Computed values

O-deficient site (V_O) with added S close to the a-SiO2/a-InGaZnO4 interface, 0.3 Å into the amorphous SiO2 from interface 1
functional: HSE
remark: one site in one model; includes a wider rearrangement of the stack; its depth differs with its charge; this method missed its lab check
+2/0 CTL referenced to the VBM of amorphous InGaZnO4: 1.63 eV

O-deficient site (V_O) with added S close to the a-Al2O3/a-InGaZnO4 interface, 0.4 Å into the amorphous Al2O3 from interface 2
functional: TASK
remark: one site in one model; the defect moves or rebonds away from this site; includes a wider rearrangement of the stack; an unsure charge correction; its depth differs with its charge; the same calculation in HSE06 missed its lab check
+6/+2 CTL referenced to the VBM of amorphous InGaZnO4: 0.63 eV